Calculations on a substitutional Mn impurity (MnIr) in face-centered cubic iridium with RPBE (remark: the same calculation in PBEsol missed its lab check) yield a relaxation volume ΔV_rel of -1.6 Å^3, a strain derivative of the formation energy under tensile biaxial strain in the (111) plane of 51 meV/% and a formation energy change per unit tensile strain under [100] uniaxial stress of 15 meV/%. With HSE06 (partly with r2SCAN force constants) + T-matrix and Boltzmann transport, we obtain for Zn-site As (AsZn) in wurtzite zinc oxide (direction-averaged, q = +3, n_def = 1e20 cm⁻³, carrier-phonon scattering not included) (remark: the same calculation in r2SCAN missed its lab check on dopants that give free carriers) a lattice thermal conductivity κL at 300 K in the mass-only approximation for defect scattering of 53.8 W/mK.